Calculated properties

With a collision-limit estimate on CCSD(T)//PBE0-D3(BJ), we obtain for the gas-phase reaction Rh(hfac)(CO)2 → Rh(hfac)(CO) + CO (hfac: hexafluoroacetylacetonato) (remark: not checked against measurements) a log10 of an upper bound on the high-pressure rate constant in s⁻¹ (200 °C) of -5.9, a log10 of an upper bound on the high-pressure rate constant in s⁻¹ (300 °C) of -1.6 and a log10 of an upper bound on the high-pressure rate constant in s⁻¹ (400 °C) of 1.3.